{"formula": "La4O4S3", "sg": "Amm2", "xc": "r2SCAN meta-GGA", "electron DOS effective mass [m_e]": 0.94, "conduction band effective density of states Nc at 300 K [cm⁻³]": 2.3e+19, "spacing of the two lowest CBs [eV]": 0.57, "effective mass of holes [m_e]": 1.8, "m*_DOS,h [m_e]": 2.4, "effective density of states for holes at T = 300 K [cm⁻³]": 9.5e+19}